First-principles data

| compound | symmetry | system | lab value | functional | remark | theoretical band gap [eV] |
|---|---|---|---|---|---|---|
| AgCuPd₄La₄ | #51 | superlattice, 2/2 stacking | - | SOGGA | - | 0.00 |
| SrNi2GaSi | P4/nmm | - | - | HSE06 | doubtful: it relaxed to a cell whose proportions differ from the given one's by over 8% | 0.00 |
| HgGeSe | #59 | - | - | HSE06 | - | 0.00 |
| Bi₂Cd₂SrBaH₂ | #11 | superlattice, 2/2 stacking | - | M08-SO | - | 2.42 |
| InScTe₂ | #160 | - | - | SG4 | - | 0.00 |
| AlCoRuTa | #216 | - | - | LDA | - | 0.00 |
| SnTiO₄ | #29 | superlattice, 2/2 stacking | - | PBEsol | - | 2.73 |
| Co₂LaBC | #107 | - | - | HSE12 | - | 0.00 |
| CdMnSe₂ | #187 | superlattice, 2/2 stacking | - | TASK | not the ground state | 0.88 |
| CoFeRu₄Sc₆ | #51 | superlattice, 2/2 stacking | - | HSE06 | - | 0.00 |
| Au₂Ni₂ZrHfSi₄ | #115 | superlattice, 1/1 stacking | - | PBEsol+DMFT | - | 0.00 |
| 2H-SiC | P63mc | - | band gap 3.2 eV (2H) | GW (G0W0 from r2SCAN) | - | 3.32 |
| rock-salt KBr | Fm-3m | - | band gap 7.4 eV (rock salt, mostly low-temperature values) | SCAN+rVV10 | - | 5.05 |
| GdTi2Ir2 | I4/mmm | - | - | PBEsol | - | 0.00 |
| Mo₂Ti₂S₅Se₃ | #8 | - | - | LDA | - | 0.00 |
| CdZn2SeTe2 | C222 | - | - | HISS | - | 1.14 |
| montroydite (HgO) | - | - | band gap 1.9 eV (montroydite) | sX-LDA | - | 1.92 |
| BiMgBaH | #129 | - | - | GLLB-SC | - | 1.77 |
| TiWTa₂ | #123 | - | - | r2SCAN | - | 0.00 |
| AlInTiHf | #99 | - | - | r2SCAN | - | 0.00 |
| ZrCo₂Si₂ | #139 | - | - | LDA | - | 0.00 |
| C15 NbCo2 | Fd-3m | - | band gap 0 eV (MgCu2 type, a metal, no gap) | vdW-DF-cx | - | 0.00 |
| SnInCu₆ | #123 | superlattice, 1/1 stacking | - | HSE06 | - | 0.00 |
| Mg₂STe | #122 | - | - | r2SCAN | - | 3.12 |